{"formula": "Co₃Fe₂Pt", "sg": "P3m1", "xc": "r2SCAN meta-GGA", "ρ [g/cm^3]": 10.94, "nearest-neighbor distance averaged over all atoms [angstrom]": 2.485, "lattice parameter along the a axis [angstrom]": 2.640, "cell length c [angstrom]": 12.16, "mean Co-site bond distance (CN = 12) [angstrom]": 2.569}
{"formula": "ScAuAl", "sg": "P-62m", "xc": "r2SCAN meta-GGA", "ρ [g/cm^3]": 8.100, "nearest-neighbor distance averaged over all atoms [angstrom]": 2.727, "lattice parameter along the a axis [angstrom]": 7.282, "cell length c [angstrom]": 3.602, "mean Al-site bond distance (CN = 10) [angstrom]": 2.932}
{"formula": "Co₃CuAg₄", "sg": "P4/mmm", "xc": "GGA-PBEsol", "ρ [g/cm^3]": 10.13, "nearest-neighbor distance averaged over all atoms [angstrom]": 2.664, "lattice parameter along the a axis [angstrom]": 2.664, "cell length c [angstrom]": 15.52, "average distance from the Ag site to the atoms in its nearest-neighbour shell [angstrom]": 2.739}
{"formula": "La₂CrCo₃P₄", "sg": "P-4m2", "xc": "r2SCAN meta-GGA", "remark": "doubtful", "ρ [g/cm^3]": 6.674, "nearest-neighbor distance averaged over all atoms [angstrom]": 2.480, "lattice parameter along the a axis [angstrom]": 4.078, "cell length c [angstrom]": 9.434, "average distance from the Co site to the atoms in its nearest-neighbour shell [angstrom]": 2.332}
{"formula": "anatase-type zirconia", "xc": "HSE06 hybrid DFT", "ρ [g/cm^3]": 4.792, "nearest-neighbor distance averaged over all atoms [angstrom]": 2.068, "lattice parameter along the a axis [angstrom]": 4.000, "cell length c [angstrom]": 10.67, "mean Zr-site bond distance (CN = 6) [angstrom]": 2.093, "expt.": "ZrO2 (baddeleyite, P21/c): density = 5.69 g/cm³ (pigment, specific gravity)"}
{"formula": "Ir₅Mn", "sg": "Pm", "case": "at 4 GPa", "xc": "GGA-PBEsol", "ρ [g/cm^3]": 20.82, "nearest-neighbor distance averaged over all atoms [angstrom]": 2.635, "mean Mn-site bond distance (CN = 12) [angstrom]": 2.650}
{"formula": "Al₅As₂Sb₃", "sg": "R-3m", "xc": "r2SCAN meta-GGA", "ρ [g/cm^3]": 5.063, "nearest-neighbor distance averaged over all atoms [angstrom]": 2.723, "lattice parameter along the a axis [angstrom]": 3.845, "cell length c [angstrom]": 49.95, "mean Al-site bond distance (CN = 6) [angstrom]": 2.779}
{"formula": "Ca₄Pd₃Zn", "sg": "Pmm2", "xc": "r2SCAN meta-GGA", "ρ [g/cm^3]": 4.669, "nearest-neighbor distance averaged over all atoms [angstrom]": 2.834, "lattice parameter along the a axis [angstrom]": 4.091, "cell length b [angstrom]": 4.336, "cell length c [angstrom]": 10.92, "mean Pd-site bond distance (CN = 2) [angstrom]": 2.682}
{"formula": "TiMo₂CrN₄", "sg": "P3m1", "xc": "r2SCAN meta-GGA", "ρ [g/cm^3]": 7.625, "nearest-neighbor distance averaged over all atoms [angstrom]": 2.111, "lattice parameter along the a axis [angstrom]": 2.833, "cell length c [angstrom]": 10.90, "mean Ti-site bond distance (CN = 6) [angstrom]": 2.108}
{"formula": "SrZnIn₃", "sg": "I4mm", "xc": "r2SCAN meta-GGA", "ρ [g/cm^3]": 6.375, "nearest-neighbor distance averaged over all atoms [angstrom]": 2.868, "lattice parameter along the a axis [angstrom]": 4.629, "cell length c [angstrom]": 12.10, "mean Zn-site bond distance (CN = 5) [angstrom]": 2.752}
{"formula": "Mg₂PbO₄", "sg": "C2/m", "xc": "r2SCAN meta-GGA", "ρ [g/cm^3]": 6.250, "nearest-neighbor distance averaged over all atoms [angstrom]": 1.997, "lattice parameter along the a axis [angstrom]": 11.13, "cell length b [angstrom]": 3.264, "cell length c [angstrom]": 5.146, "conventional-cell β [deg]": 114.6}
{"formula": "CaCrRh₂", "sg": "P4/mmm", "xc": "r2SCAN meta-GGA", "ρ [g/cm^3]": 7.522, "nearest-neighbor distance averaged over all atoms [angstrom]": 2.697, "lattice parameter along the a axis [angstrom]": 3.024, "cell length c [angstrom]": 7.192, "mean Ca-site bond distance (CN = 14) [angstrom]": 3.106}
{"formula": "SrHOCl", "sg": "C2/m", "xc": "r2SCAN meta-GGA", "ρ [g/cm^3]": 3.109, "nearest-neighbor distance averaged over all atoms [angstrom]": 1.818, "lattice parameter along the a axis [angstrom]": 10.25, "cell length b [angstrom]": 4.220, "cell length c [angstrom]": 7.154, "conventional-cell β [deg]": 104.8}
{"formula": "Ba₃Cu₂P₄", "sg": "C2/m", "xc": "GGA-PBEsol", "ρ [g/cm^3]": 5.530, "nearest-neighbor distance averaged over all atoms [angstrom]": 2.609, "lattice parameter along the a axis [angstrom]": 11.66, "cell length b [angstrom]": 4.119, "cell length c [angstrom]": 8.290, "conventional-cell β [deg]": 90.70}
{"formula": "TaV₃Pd₄", "sg": "Pmm2", "xc": "r2SCAN meta-GGA", "ρ [g/cm^3]": 10.67, "nearest-neighbor distance averaged over all atoms [angstrom]": 2.596}
{"formula": "RuRhNiAg", "sg": "Cmm2", "xc": "GGA-PBEsol", "ρ [g/cm^3]": 11.21, "nearest-neighbor distance averaged over all atoms [angstrom]": 2.498, "lattice parameter along the a axis [angstrom]": 2.739, "cell length b [angstrom]": 4.465, "cell length c [angstrom]": 8.973, "mean Ag-site bond distance (CN = 10) [angstrom]": 2.713}